Compound; Symmetry; Case; Method; Remark; Result
AlN(10-10), with one OH on each top Al and one H on each top N; -; band of the antisymmetric Al-N stretch of NH bonded to three Al (9 modes per cell), 0.9 nm² cell; r²SCAN+rVV10; -; "average length of the stretching bonds 1.889 Å; longitudinal Cartesian force constant between the bonded atoms 9.4 eV/Å²"
wurtzite BeO; P63mc; O vacancy, total magnetic moment 1 μB for q = +1 and 0 μB for q = 0; DFT-HSE06; -; "E(+/0) - E_VBM 4.09 eV; E_CBM - E(+/0) 5.47 eV"
fluorinated monoclinic HfO2(-111) surface (18.3 F/nm²); -; "Cl atom (bonded to Ta; Cl-Ta 2.26 Å; one of 2 alike) of intact adsorbed TaCl5, adsorbed at a surface density of 0.76 × 10¹⁴ per cm²"; r²SCAN ΔSCF on r²SCAN+rVV10 geometries; "its lab check passed, but had no case like this; the surface is metastable, as it has a lower form; partly dissociated, with a bond stretched by over 18%; a bond of the surface opens"; BE(Cl 2p3/2) relative to E_vac of the surface prior to adsorption (single-line experimental calibration) 206.48 eV
Sc/H co-substituted polar orthorhombic ZrO2, Sc at 3.12% of the cation sublattice and H at 1.56% of the anion sublattice; -; σ = 0, single SQS configuration, Zr31ScO63H; r²SCAN+rVV10; -; "Bader charge of Sc (average) 2.11 e; Bader charge of Zr (average) 2.69 e; Bader charge of O (average) -1.35 e; Bader charge of H (average) -0.65 e"